{"compound": "ScPd5Sb", "space_group": "P4/mmm", "method": "LAK", "density of states within about 0.2 eV of the Fermi level [states/eV per atom]": 0.211}
{"compound": "trigonal NbSSe", "space_group": "P3m1", "method": "r2SCAN+D3(BJ)", "density of states within about 0.2 eV of the Fermi level [states/eV per atom]": 0.916}
{"compound": "Nb4GaC2P", "space_group": "P-6m2", "system": "at 3 GPa", "method": "LAK", "density of states within about 0.2 eV of the Fermi level [states/eV per atom]": 0.346}
{"compound": "LaAg5", "space_group": "F-43m", "method": "HSE06", "density of states within about 0.2 eV of the Fermi level [states/eV per atom]": 0.479}
{"compound": "cubic intermetallic SnFe3", "space_group": "Pm-3m", "method": "WC", "density of states within about 0.2 eV of the Fermi level [states/eV per atom]": 0.861, "mean Fermi velocity [10⁵ m/s]": 2.407, "spin polarisation near the Fermi level [%]": -53.17, "largest spin moment on one atom [μB]": 2.219, "experiment": "SnFe3 (D0_19, P63/mmc): ordered moment 2.27 μB (for Fe, 77 K)"}
{"compound": "CdPt5Pd2", "space_group": "I4/mmm", "system": "+1.8% shear strain between [001] and [100]", "method": "r2SCAN", "density of states within about 0.2 eV of the Fermi level [states/eV per atom]": 1.107, "shear stress [GPa]": 1.354}
{"compound": "trigonal Nb2MoSe4Te2", "space_group": "P3m1", "system": "-1% axial strain in the [1-100] direction", "method": "r2SCAN+rVV10", "density of states within about 0.2 eV of the Fermi level [states/eV per atom]": 0.751, "energy relative to the unstrained cell [meV/atom]": 1.070, "uniaxial stress, positive in tension [GPa]": -1.264}
{"compound": "orthorhombic iridium silicide (Ir5Si3)", "space_group": "Cmmm", "method": "PBEsol", "density of states within about 0.2 eV of the Fermi level [states/eV per atom]": 0.290}
{"compound": "monoclinic Ca2La2Pd2CuAg", "space_group": "Cm", "system": "pressurized to 1 GPa", "method": "r2SCAN", "density of states within about 0.2 eV of the Fermi level [states/eV per atom]": 0.663}
{"compound": "rhombohedral intermetallic BaSrIrMg", "space_group": "R3m", "system": "under biaxial strain of -2.4% in the (0001) plane", "method": "vdW-DF2", "density of states within about 0.2 eV of the Fermi level [states/eV per atom]": 0.723}
{"compound": "L10 NbIr", "system": "under biaxial strain of -1.6% in the (100) plane", "method": "vdW-DF3-opt2", "density of states within about 0.2 eV of the Fermi level [states/eV per atom]": 0.786, "mean Fermi velocity [10⁵ m/s]": 6.355, "mean in-plane stress, positive in tension [GPa]": -8.755}
{"compound": "rhombohedral gadolinium copper aluminum germanide (GdCuAl4Ge2)", "space_group": "R-3m", "method": "HSE06", "density of states within about 0.2 eV of the Fermi level [states/eV per atom]": 0.142, "spin polarisation near the Fermi level [%]": 6.45, "largest spin moment on one atom [μB]": 7.096}
{"compound": "hexagonal intermetallic ScAl2Ga6", "space_group": "P6/mmm", "method": "PBEsol+SOC", "remark": "doubtful: the k-mesh, or the interpolation on it, may be too coarse", "density of states within about 0.2 eV of the Fermi level [states/eV per atom]": 0.398}
{"compound": "cubic hafnium vanadium nitride (Hf3VN)", "space_group": "Pm-3m", "system": "at the lattice parameters of Hf3TaN", "method": "r2SCAN+rVV10", "density of states within about 0.2 eV of the Fermi level [states/eV per atom]": 0.698, "largest spin moment on one atom [μB]": 0.001}
{"compound": "tetragonal palladium nickel silicide (PdNi2Si6)", "space_group": "I4/mmm", "method": "WC", "density of states within about 0.2 eV of the Fermi level [states/eV per atom]": 0.322}
{"compound": "monoclinic lead tin mercury sulfide (Pb2SnHgS4)", "space_group": "P2/m", "method": "PBEsol", "density of states within about 0.2 eV of the Fermi level [states/eV per atom]": 0.120}
{"compound": "orthorhombic Na2CuSbS4", "space_group": "Amm2", "system": "under biaxial strain of -1.5% in the (001) plane", "method": "r2SCAN", "remark": "doubtful", "density of states within about 0.2 eV of the Fermi level [states/eV per atom]": 0.607, "energy relative to the unstrained cell [meV/atom]": 1.728}
{"compound": "rhombohedral intermetallic TiNb3W3Al", "space_group": "R3", "system": "+0.75% axial strain in the [11-20] direction", "method": "PBEsol", "density of states within about 0.2 eV of the Fermi level [states/eV per atom]": 0.642, "energy relative to the unstrained cell [meV/atom]": 0.734, "uniaxial stress, positive in tension [GPa]": 1.885}
{"compound": "orthorhombic scandium selenide (ScSe3)", "space_group": "Cmcm", "system": "-2.4% axial strain in the [010] direction", "method": "LDA", "density of states within about 0.2 eV of the Fermi level [states/eV per atom]": 0.214}
{"compound": "tetragonal intermetallic RhPt3Pd2", "space_group": "P4/mmm", "method": "r2SCAN-L", "density of states within about 0.2 eV of the Fermi level [states/eV per atom]": 1.970}
{"compound": "YRh2P2", "space_group": "P4/nmm", "method": "rSCAN", "density of states within about 0.2 eV of the Fermi level [states/eV per atom]": 0.479}
{"compound": "hexagonal Sc4C2SbAs", "space_group": "P-6m2", "method": "LDA", "density of states within about 0.2 eV of the Fermi level [states/eV per atom]": 0.316}
{"compound": "Fe6TlSn", "space_group": "P4/mmm", "system": "no spin", "method": "BEEF-vdW", "density of states within about 0.2 eV of the Fermi level [states/eV per atom]": 2.269}
{"compound": "tetragonal intermetallic ScIrCo2", "space_group": "P4/mmm", "system": "at the lattice parameters of ScIrRh2", "method": "PBEsol", "density of states within about 0.2 eV of the Fermi level [states/eV per atom]": 1.455, "mean Fermi velocity [10⁵ m/s]": 2.382, "spin polarisation near the Fermi level [%]": -60.76, "largest spin moment on one atom [μB]": 1.466}
{"compound": "rhombohedral intermetallic Nb2ZnAl3", "space_group": "R-3m", "method": "HSE06", "density of states within about 0.2 eV of the Fermi level [states/eV per atom]": 0.233, "shear modulus (Hill average) [GPa]": 115.0, "Young's modulus (Hill average) [GPa]": 276.0, "elastic constant C11 [GPa]": 300.6, "elastic constant C12 [GPa]": 76.99, "elastic constant C13 [GPa]": 74.77}
{"compound": "W2TiO6", "space_group": "P-6m2", "method": "optB86b-vdW", "density of states within about 0.2 eV of the Fermi level [states/eV per atom]": 0.213}
{"compound": "cubic yttrium boride (YB6)", "space_group": "Pm-3m", "system": "+3% strain along [111], no Poisson relaxation", "method": "HSE06", "density of states within about 0.2 eV of the Fermi level [states/eV per atom]": 0.106}
{"compound": "tetragonal palladium lead phosphide (Pd7PbP2)", "space_group": "I4/mmm", "system": "+2.4% (001) biaxial strain, out-of-plane dimension fixed", "method": "rSCAN", "remark": "doubtful", "density of states within about 0.2 eV of the Fermi level [states/eV per atom]": 0.470}
{"compound": "V3Mo4", "space_group": "I4/mmm", "method": "optB88-vdW", "density of states within about 0.2 eV of the Fermi level [states/eV per atom]": 0.629}
{"compound": "Ti2InSi", "space_group": "P4/mmm", "method": "PBEsol", "density of states within about 0.2 eV of the Fermi level [states/eV per atom]": 0.575, "mean Fermi velocity [10⁵ m/s]": 3.356, "shear modulus (Hill average) [GPa]": 48.87, "Young's modulus (Hill average) [GPa]": 129.5, "elastic constant C11 [GPa]": 220.2, "elastic constant C12 [GPa]": 68.64}
{"compound": "Ir7Sn", "space_group": "Fm-3m", "method": "r2SCAN+rVV10", "remark": "doubtful", "density of states within about 0.2 eV of the Fermi level [states/eV per atom]": 0.691}
{"compound": "orthorhombic Si2C3", "space_group": "Imma", "system": "+2.4% (010) biaxial strain, out-of-plane dimension fixed", "method": "MS1", "remark": "doubtful: the k-mesh, or the interpolation on it, may be too coarse", "density of states within about 0.2 eV of the Fermi level [states/eV per atom]": 0.212}